The reaction [C8H17O3P]H* + Ru(EtCp)2 → [C8H17O3P]Ru(EtCp)* + EtCpH (Ru(EtCp)2 = bis(ethylcyclopentadienyl)ruthenium) at a full inhibitor layer of octylphosphonic acid (bound by OctPO3H2 + OH* → PC8H18O3* + H2O; 4.1 per nm²) on amorphous SiO2 with 4.1×10¹⁴ OH/cm² (1.45 nm² cell, gas at 10 Pa) was studied in transition-state theory on rev-vdW-DF2//r²SCAN+rVV10 (remark: not checked against measurements; from a constrained structure, not a true saddle; one patch of a glass that a learned potential made; the final products' energy is unknown; the slab has a lower form; with estimated vibrations), where its log10 of the net rate per site in s⁻¹, ignoring competing reactions (150 °C) equals -64.6, its log10 of the net rate per site in s⁻¹, ignoring competing reactions (250 °C) equals -52.9 and its log10 of the net rate per site in s⁻¹, ignoring competing reactions (350 °C) equals -44.9.

Within r²SCAN+rVV10, the reaction C7H18NO3Si* + H* → C7H19NO3Si at a full inhibitor layer of (3-aminopropyl)triethoxysilane (bound by APTES + H* → SiC7H18NO2* + C2H6O; 1.7 per nm²) on amorphous HfO2 with 6.7 OH per nm² (1.19 nm² cell) (remark: one patch of a glass that a learned potential made; the reference surface relaxed to a lower form) is found to have a zero-point correction to the activation barrier of -0.11 eV.

Within transition-state theory on optB88-vdW//r²SCAN+rVV10, the reaction [C2H3O2]* + Mo(CO)6 → [C2H3O2]Mo(CO)5* + CO at a full inhibitor layer of acetic acid (bound by AcOH → C2H3O2* + ½ H2; 5.6 per nm²), less one molecule per cell, on bare TiN(100) slab (1.78 nm² cell, gas at 10 Pa) (remark: not checked against measurements; an upper limit; other bonds change too; with estimated vibrations) is found to have a log10 of the reverse rate constant in s⁻¹ (250 °C) of 9.9.

HfCl4 adsorbed on a full inhibitor layer of methanesulfonic acid (bound by MeSO3H → CH3SO3* + ½ H2; 5.4 per nm²) on bare Cu(111) (1.48 nm² cell, gas at 10 Pa) was studied in transition-state theory on r²SCAN+rVV10 (remark: not checked against measurements; the reference layer relaxed to a lower form; with estimated vibrations), where its log10 of the equilibrium fractional coverage by the intact molecule, ignoring reactions (250 °C) equals -3.1.

The reaction W-[C4H11Si]* + HfCl4 → W-HfCl3* + [C4H11Si]Cl at a full inhibitor layer of butylsilane (bound by SiH3(nBu) → SiC4H11* + ½ H2; 4.7 per nm²) on W(110) (clean surface) (1.48 nm² cell, gas at 10 Pa) was studied in transition-state theory on optB88-vdW//r²SCAN+rVV10 (remark: not checked against measurements; from a constrained structure, not a true saddle; with estimated vibrations), where its log10 of the rate constant of the reaction from the adsorbed state in s⁻¹ (250 °C) equals -17.8.